Simulation summary

When CdHg3Te4 in I-42m (-2% biaxial strain in the (100) plane) is calculated with PBEsol, the theoretical E_gap is 0.00 eV.
We ran PBEsol on Co5Cu in No. 12 and found that its net magnetic moment μ is 1.31 μ_B/atom.
When PtCo4Nb in No. 216 is calculated with PBEsol, the second-order elastic constant C44 is 103.3 GPa, the maximum site-projected spin moment is 1.162 μ_B, the MAE per atom (> 0 for easy axis) is 0.000 meV per atom, the MAE per unit volume (positive for easy-axis anisotropy) is 0.000 MJ/m³, the orbital moment m_orb of the most strongly magnetic element is 0.051 μ_B and the Poisson's ratio (Voigt–Reuss–Hill average) is 0.305.
When In2GaP2As in Immm (at 10 GPa) is calculated with PBEsol, the reflectance R at λ = 589 nm is 53.98 %, the n(589 nm) is 5.234, the n(193 nm) is 1.140 and the Im(ñ) at 193 nm is 2.447.
When Ti4Ba3SrO12 in No. 38 is calculated with r2SCAN, the volume per atom is 12.7 Å3/atom.
When Ag2LiSbSe4 in No. 111 is calculated with AM05, the bulk elastic modulus is 11 GPa.
We ran r2SCAN+D3(BJ)-ATM on 4H-germanium carbide (uniaxially strained by -4.5% along [0001], zero transverse strain) and found that its static k value is 10.2.
We ran PBEsol on tungsten bronze Nb5LaK2O15 (under biaxial strain of -2.4% in the (001) plane) (remark: doubtful: two programs disagree under PBEsol) and found that its orientationally averaged effective hole mass (harmonic average) is 3.287 m₀.
When AgW3 in Fm-3m is calculated with EAM (force field) (remark: doubtful: the cell is unstable against strain in DFT), the Hill-averaged shear modulus G_H is 109.7 GPa, the E_VRH is 291.3 GPa, the second-order elastic constant C11 is 398.1 GPa, the second-order elastic constant C12 is 225.0 GPa, the second-order elastic constant C44 is 128.4 GPa and the Poisson's ratio (Voigt–Reuss–Hill average) is 0.328.
When VLuPO in No. 51 (under biaxial strain of -1% in the (100) plane) is calculated with PBEsol, the volume per atom is 16.0 Å3/atom.
We ran LDA on CdMnSc2C in No. 123 (at the lattice parameters of Sc2MnAuC) and found that its net magnetic moment μ is 0.00 μ_B/atom.
When ZrAs2O6F2 in No. 164 is calculated with vdW-DF3-opt2, the volume per atom is 15.0 Å3/atom.